Mg2MnAl3S8 in R-3m was studied in r2SCAN, where its magnitude of e²qQ/h at the Mn site equals 5.87 MHz, its highest Mn NQR frequency equals 1.76 MHz, its V_zz(Al) equals -0.28 ×10²¹ V/m², its asymmetry parameter of the electric field gradient at Al equals 0.97, its magnitude of e²qQ/h at the Al site equals 1.01 MHz and its highest Al NQR frequency equals 0.268 MHz.
Within r2SCAN, Pt3GaB in P21/m is found to have a magnitude of e²qQ/h at the B site of 0.731 MHz and a highest B NQR frequency of 0.376 MHz.
BiInO2 in P63/mmc, hexagonal was studied in r2SCAN, where its magnitude of e²qQ/h at the In site equals 157 MHz, its highest In NQR frequency equals 26.2 MHz, its V_zz(O) equals 0.51 ×10²¹ V/m², its asymmetry parameter of the electric field gradient at O equals 0.00, its magnitude of e²qQ/h at the O site equals 0.316 MHz and its highest O NQR frequency equals 0.095 MHz.
Within r2SCAN, SrLaB12 in P4/mmm, tetragonal is found to have a magnitude of e²qQ/h at the La site of 0.742 MHz and a highest La NQR frequency of 0.159 MHz.
Within r2SCAN, YCoIn4Ga in P4/mmm is found to have a magnitude of e²qQ/h at the Ga site of 24.4 MHz and a highest Ga NQR frequency of 12.2 MHz.
Within r2SCAN+rVV10, MgH4S2I2 in Cmm2, orthorhombic is found to have a magnitude of e²qQ/h at the H site of 0.137 MHz, a highest H NQR frequency of 0.107 MHz, a V_zz(S) of -19.1 ×10²¹ V/m², an asymmetry parameter of the electric field gradient at S of 0.68, a magnitude of e²qQ/h at the S site of 32.1 MHz and a highest S NQR frequency of 17.2 MHz.
KBiF6 in Ia-3 was studied in r2SCAN, where its magnitude of e²qQ/h at the Bi site equals 41.7 MHz, its highest Bi NQR frequency equals 6.95 MHz, its V_zz(F) equals 17.6 ×10²¹ V/m² and its asymmetry parameter of the electric field gradient at F equals 0.04.
Ca3Ga2Si3O12 garnet was studied in r2SCAN, where its magnitude of e²qQ/h at the Ga site equals 10.9 MHz, its highest Ga NQR frequency equals 5.45 MHz, its V_zz(Si) equals -1.48 ×10²¹ V/m², its asymmetry parameter of the electric field gradient at Si equals 0.00, its V_zz(O) equals 7.55 ×10²¹ V/m² and its asymmetry parameter of the electric field gradient at O equals 0.47.